Calculated properties

hydroxylated α-quartz SiO₂(0001) (9.7 geminal silanols/nm²), etch step (*O)2SiF2 + CH3F(g) → (*O)SiF3 + *OCH3 (CH3F breaking the Si-O back bond), 1.44 nm² cell by r2SCAN+rVV10 (remark: charges from the smooth valence density) => total Bader charge of the atoms that came from the gas (with the products adsorbed) -0.24 e